Computed values

According to RPBE ΔSCF on r2SCAN+rVV10 geometries, a Si atom (bonded to 3 O and C) of intact adsorbed SiMe(OMe)3 on Cu(111) (clean surface) (at a coverage of 1.14/nm²) (remark: its lab check passed, but had no case like this; the hole is probably overscreened in this small cell) has a Si 2p3/2 BE (vs. EF, one-point calibration to experiment) of 102.64 eV.
At the PBEsol ΔSCF on r2SCAN+rVV10 geometries level, a surface Si atom (bonded to H and 3 Si; 0.8 Å below the adsorbate-free surface's top heavy atom) beside reacted Br2 (split into 2 × Br (on Si)) on H–Si(111) (one Si–H bond per top-layer atom) (at a coverage of 0.87/nm²) (remark: its lab check passed, but had no case like this; other products may be lower) shows a Si 2p3/2 core ionization energy (relative to the vacuum level of the surface with no adsorbate, calibrated using one experimental peak) of 104.08 eV and a Si 2p3/2 core-level shift with respect to the substrate line of -0.05 eV.
At the r2SCAN ΔSCF on r2SCAN+rVV10 geometries level, a Si atom (in H5Si2; bonded to 2 H and Si, and to O of the surface) of reacted Si2H6 (split into H5Si2 (on O) and H (on Ga)) on clean β-Ga2O3(010) surface (at a coverage of 0.73/nm²) (remark: its lab check passed, but had no case like this; the surface is metastable, as it has a lower form; other products may be lower) shows a Si 2p3/2 core ionization energy (relative to the vacuum level of the surface with no adsorbate, calibrated using one experimental peak) of 107.14 eV.
At the r2SCAN ΔSCF on r2SCAN+rVV10 geometries level, a surface Si atom (bonded to 6 Ni, and to Hf of the adsorbate; 1.4 Å below the adsorbate-free surface's top heavy atom) beside reacted HfI4 (split into HfI2 (on Ni and Si), I (on Ni) and I (on Si)) on bare (010) surface of NiSi (space group Pnma, b < a and b < c) (at a coverage of 0.89/nm²) (remark: its lab check passed, but had no case like this; the thin slab distorts; the surface is metastable, as it has a lower form; other products may be lower) shows a Si 2p3/2 BE (vs. EF, one-point calibration to experiment) of 99.50 eV, a Si 2p3/2 core-level shift with respect to the substrate line of -0.07 eV, an initial-state Si 2p3/2 chemical shift referenced to the substrate signal of -0.08 eV and a final-state term of ΔEB(Si 2p3/2) relative to the substrate peak of 0.01 eV.
At the PBEsol ΔSCF on r2SCAN+rVV10 geometries level, a Si atom (in Cl2Si; bonded to 2 Cl, and to C and Si of the surface) of reacted SiCl2 (turned into CH3Cl2Si (with CH3 from the slab, on Si)) on α-cristobalite SiO2(101) with 2.4 OSiMe3 and 2.4 OH per nm² (coverage 0.61 per nm²) (remark: its lab check passed, but had no case like this; one of several forms of this termination; other products may be lower) shows a Si 2p3/2 core ionization energy (relative to the vacuum level of the surface with no adsorbate, calibrated using one experimental peak) of 106.34 eV and a Si 2p3/2 core-level shift with respect to the substrate line of -1.24 eV.
At the HSE06 ΔSCF on r2SCAN+rVV10 geometries level, a Si atom (in H7NSi3; bonded to 3 H and N) of reacted trisilylamine (split into H8NSi3 (on Hf and O) and H (on Hf)) on bare m-HfO2(001) surface (at a coverage of 0.95/nm²) (remark: its lab check passed, but had no case like this; the surface is metastable, as it has a lower form; other products may be lower) shows a Si 2p3/2 core ionization energy (relative to the vacuum level of the surface with no adsorbate, calibrated using one experimental peak) of 106.42 eV.
According to PBEsol ΔSCF on r2SCAN+rVV10 geometries, a Si atom (in Cl3Si; bonded to 3 Cl, and to O of the surface) of reacted SiHCl3 (split into Cl3HOSi (with OH from the slab, with no bond to the surface) and H (on Si)) on Si0.5Ge0.5(100) slab with one Si-bound OH and one Ge-bound H per dimer, alternating between the two sides of the row (at a coverage of 0.82/nm²) (remark: its lab check passed, but had no case like this; one random arrangement of the alloy; other products may be lower) has a Si 2p3/2 core ionization energy (relative to the vacuum level of the surface with no adsorbate, calibrated using one experimental peak) of 107.94 eV and a Si 2p3/2 core-level shift with respect to the substrate line of 4.18 eV.
At the r2SCAN ΔSCF on r2SCAN+rVV10 geometries level, a Si atom (bonded to 3 Cl and Si) of intact adsorbed Si2Cl6 on β-Si3N4(0001) with 6.0 OH and 6.0 NH per nm² (coverage 0.67 per nm²) (remark: its lab check passed, but had no case like this; the surface is metastable, as it has a lower form; partly dissociated, with a bond stretched by over 18%; a bond of the surface opens) shows a Si 2p3/2 core ionization energy (relative to the vacuum level of the surface with no adsorbate, calibrated using one experimental peak) of 108.10 eV, a Si 2p3/2 core-level shift with respect to the substrate line of 1.01 eV, an initial-state Si 2p3/2 chemical shift referenced to the substrate signal of 0.95 eV and a final-state term of ΔEB(Si 2p3/2) relative to the substrate peak of 0.06 eV.